CH3CH(CH3)NH2 on Al-terminated θ-CuAl2(001) by detailed balance with unit sticking on optB88-vdW//rev-vdW-DF2 (remark: the same calculation in rev-vdW-DF2 missed its lab check on binding energies) → base-10 logarithm of the desorption rate constant in s⁻¹ at 200 °C 4.8, base-10 logarithm of the desorption rate constant in s⁻¹ at 300 °C 6.9, base-10 logarithm of the desorption rate constant in s⁻¹ at 400 °C 8.3
NH3 on W(110) by detailed balance with unit sticking on RPBE//rev-vdW-DF2 (remark: the same calculation in rev-vdW-DF2 missed its lab check on binding energies) → base-10 logarithm of the desorption rate constant in s⁻¹ at 200 °C 8.3, base-10 logarithm of the desorption rate constant in s⁻¹ at 300 °C 9.5, base-10 logarithm of the desorption rate constant in s⁻¹ at 400 °C 10.3
N2 on Ni-terminated delta-Ni2Si(100) (axes b < a < c) by detailed balance with unit sticking on RPBE//rev-vdW-DF2 (remark: the same calculation in rev-vdW-DF2 missed its lab check on binding energies) → base-10 logarithm of the desorption rate constant in s⁻¹ at 200 °C 9.7, base-10 logarithm of the desorption rate constant in s⁻¹ at 300 °C 10.6, base-10 logarithm of the desorption rate constant in s⁻¹ at 400 °C 11.2
HF on Mo(110) by detailed balance with unit sticking on rev-vdW-DF2 (remark: this method missed its lab check on binding energies) → base-10 logarithm of the desorption rate constant in s⁻¹ at 200 °C 10.9, base-10 logarithm of the desorption rate constant in s⁻¹ at 300 °C 11.4, base-10 logarithm of the desorption rate constant in s⁻¹ at 400 °C 11.7